At the LAK ΔSCF on r2SCAN geometries level, an In atom (with a share of the trapped electrons; neighbours O at 2.11, 2.15, 2.18, 2.35 and 2.38 Å; nearest metal Zn at 2.71 Å; 1.97 Å from the defect) at an O vacancy (charge 0; the missing O was bonded to 3 In and 1 Zn; nearest metals Zn at 1.6 Å, In at 2.0 Å, In at 2.3 Å, In at 2.5 Å and Zn at 3.0 Å) in amorphous InGaZnO4 (remark: not checked against measurements; a learned potential made the glass) shows a ΔBE(In 3d) relative to the In mean in the defect-free film of -0.48 eV.